First-principles data

Formula	Theory	Remark	Optical constant n at 1550 nm
a-Ge0.33As0.14Sb0.15Se0.38	r2SCAN with HSE06's shift	a learned potential made the glass	3.876